Simulation summary

1. interface between Ga0.7Ti0.3O1.65 and GaN: r²SCAN with hybrid band edges (remark: a learned potential made the glass; this method failed a lab check: barrier for electrons) CBO (insulator relative to the semiconductor) 0.916 eV
2. C2/m NbSb2(20-1) on P-3m1 BaMg2Sb2(10-11): r²SCAN+rVV10 with HSE06 band edges (remark: this method failed a lab check: a barrier's change between two metals on one substrate) n-type barrier height 0.95 eV, p-type barrier height 0.21 eV
3. TiSi2(001) (Cmcm) on a hexagonal SrTa4O11(11-22) substrate: r²SCAN+rVV10 with HSE06 band edges (remark: this method failed a lab check: a barrier's change between two metals on one substrate) n-type barrier height 0.50 eV, p-type barrier height 4.41 eV
4. interface between ZrO2 and single-layer MoSe2: r²SCAN with hybrid band edges (remark: a learned potential made the glass; this method failed its lab check) CBO (insulator relative to the semiconductor) 1.47 eV, VBO (barrier for holes) 2.178 eV
5. BePd/O-terminated diamond(001) Schottky junction: r²SCAN with HSE06 band edges (remark: this method failed its lab check) n-type barrier height 3.25 eV, p-type barrier height 2.04 eV
6. C(111) (diamond structure)/Ir(001) interface: r²SCAN+rVV10 with HSE06 band edges n-type barrier height 4.03 eV
7. hexagonal Dy(0001) on a rhombohedral Ga2O3(0001) substrate: r²SCAN+rVV10 with HSE06 band edges (remark: this method failed a lab check: a barrier's change between two metals on one substrate; 4f levels left out) n-type barrier height -0.02 eV, p-type barrier height 4.65 eV
8. NbPt2 on ZnSe(001): r²SCAN with HSE06 band edges (remark: this method failed its lab check) n-type barrier height 1.65 eV, p-type barrier height 0.64 eV
9. CoSn2 on GaN(000-1): r²SCAN with HSE06 band edges (remark: this method failed its lab check) n-type barrier height 1.57 eV, p-type barrier height 1.59 eV
10. TiCu2Al/Si(111) Schottky junction: r²SCAN with HSE06 band edges (remark: this method failed its lab check) n-type barrier height 0.19 eV, p-type barrier height 0.93 eV
11. ZrRh3/ZnO(0001) Schottky junction: r²SCAN with HSE06 band edges (remark: this method failed its lab check) n-type barrier height -0.86 eV, p-type barrier height 3.35 eV
12. Pm-3m NiAl(110) on Fm-3m MgO(100): r²SCAN+rVV10 with HSE06 band edges (remark: this method failed a lab check: a barrier's change between two metals on one substrate) n-type barrier height 3.32 eV, p-type barrier height 3.37 eV
13. Fm-3m InTe(110) on R-3m Sr2NI(10-14): r²SCAN+rVV10 with HSE06 band edges (remark: this method failed a lab check: a barrier's change between two metals on one substrate) n-type barrier height 2.00 eV, p-type barrier height 0.80 eV
14. C49-TiSi2/Si(001) Schottky junction, with Be segregation: r²SCAN with HSE06 band edges (remark: this method failed its lab check) n-type barrier height 0.67 eV, p-type barrier height 0.45 eV
15. Y2SiO5(001) (X2 oxyorthosilicate type)/Os(0001) interface: r²SCAN+rVV10 with HSE06 band edges n-type barrier height 3.51 eV
16. interface between Al0.7Ti0.3O1.65 and Ge: r²SCAN with hybrid band edges (remark: a learned potential made the glass; this method failed its lab check) CBO (insulator relative to the semiconductor) 2.019 eV, VBO (barrier for holes) 3.42 eV
17. hexagonal Zr(0001) on a tetragonal BaSrTi2O6(100) [perovskite (110)] substrate: r²SCAN+rVV10 with HSE06 band edges (remark: this method failed a lab check: a barrier's change between two metals on one substrate) n-type barrier height 0.04 eV, p-type barrier height 3.27 eV
18. PdCu/AlN(0001) Schottky junction: r²SCAN with HSE06 band edges (remark: this method failed its lab check) n-type barrier height 2.29 eV, p-type barrier height 3.32 eV
19. Hf/AlGaAs2(110) Schottky junction: r²SCAN with HSE06 band edges (remark: this method failed a lab check: a barrier's change between two contacts on one III–V crystal; this method failed a lab check: a barrier's change between two nitrides or other such compounds on Si or Ge) n-type barrier height 0.69 eV, p-type barrier height 1.05 eV
20. TaSi2/Si(111) Schottky junction, with Y segregation: r²SCAN with HSE06 band edges (remark: this method failed its lab check) n-type barrier height 0.27 eV, p-type barrier height 0.85 eV
21. Pb(100) contact to single-layer SnS: r²SCAN+rVV10 with HSE06 band edges (remark: this method failed a lab check: a barrier's change between two contacts, against spectra) n-type barrier height 0.844 eV, p-type barrier height 1.294 eV
22. amorphous Ba0.7Hf0.3O0.79N0.34 on 4H-SiC: r²SCAN with hybrid band edges (remark: a learned potential made the glass; this method failed a lab check: barrier for electrons) CBO (insulator relative to the semiconductor) -0.431 eV
23. TiNi2Ga/4H-SiC(0001) Schottky junction: r²SCAN with HSE06 band edges (remark: this method failed its lab check) n-type barrier height 1.16 eV, p-type barrier height 1.98 eV
24. Ti3Pt5/H-terminated diamond(110) Schottky junction: r²SCAN with HSE06 band edges (remark: this method failed its lab check) n-type barrier height 4.85 eV, p-type barrier height 0.44 eV